Ti5NbO12 (C2/m), (010)-oriented surface, outermost layer 3 O, subsurface Ti5NbO6; r2SCAN; surface energy 0.6 J/m2
CrN2 (chromium dinitride) (P6_3/mmc), (10-12)-oriented surface, outermost layer CrN2, subsurface CrN2; r2SCAN; surface energy 2.7 J/m2
TiTaC2 (R-3m), (10-14) surface, ending in TiTaC2 over TiTaC2; r2SCAN; surface energy 1.7 J/m2
K3AuSn4 (Pmmn), (110)-oriented surface, outermost layer a half layer of K, subsurface K and Sn; r2SCAN; surface energy 0.2 J/m2
In2CrTiF8 (P-1), (1-11)-oriented surface, outermost layer a half layer of In2F2, subsurface F, F, F, CrTi, F, F, F and In2F2; r²SCAN+U+rVV10; surface energy 0.5 J/m2
Ba2PdP3 (P21/c), (100) surface, ending in Ba over 2 P; r²SCAN+rVV10; surface energy 0.6 J/m2
LaCoO3 (lanthanum cobalt oxide) (Pnma), (100)-oriented surface, outermost layer O, subsurface LaCoO; r2SCAN; surface energy 1.6 J/m2
Y2P4O13 (C222_1), (100)-oriented surface, outermost layer a half layer of O, subsurface 2 O (out of PO2), a half layer of Y2P2O4, P (out of PO2), a half layer of O and O; r2SCAN; surface energy 0.7 J/m2
Cu5As2 (Ibam), (021)-oriented surface, outermost layer 2 Cu, subsurface CuAs2; r2SCAN; surface energy 0.7 J/m2
C6H6CuN5 (Pmmn), (010) surface, ending in 2 H (out of NH2) over C, H, C, N (out of NH2), CuC2N3, NH2, C, C, H, H, C, C and NH2; r²SCAN+rVV10; surface energy 0.2 J/m2
La5Ag4Zn (P4/mmm), (105) surface, ending in La5Ag4Zn over La5Ag4Zn; r2SCAN; surface energy 0.9 J/m2
KNbPdTe3 (P2_1/m), (10-1)-oriented surface, outermost layer PdTe, subsurface Te; r²SCAN+rVV10; surface energy 0.5 J/m2